hybrid DFT (HSE06) run on 3R-moly disulfide (R3m), Ru_i defect finished: distance from the Ru atom to its nearest neighbour, S (charge +2) = 2.36 Å, distance from the Ru atom to its nearest neighbour, S (charge +1) = 2.32 Å, distance from the Ru atom to its nearest neighbour, S (charge 0) = 2.29 Å, distance from the Ru atom to its nearest neighbour, S (charge -1) = 2.17 Å, distance from the Ru atom to its nearest neighbour, S (charge -2) = 2.18 Å
hybrid DFT (HSE06) run on tungstenite (tungsten(IV) sulfide) (P63/mmc), Ru_W defect finished: distance from the Ru atom to its nearest neighbour, S (charge +1) = 2.34 Å, displacement of the Ru atom from the lattice site (charge +1) = 0.15 Å, distance from the Ru atom to its nearest neighbour, S (charge 0) = 2.31 Å, displacement of the Ru atom from the lattice site (charge 0) = 0.28 Å, distance from the Ru atom to its nearest neighbour, S (charge -1) = 2.28 Å, displacement of the Ru atom from the lattice site (charge -1) = 0.37 Å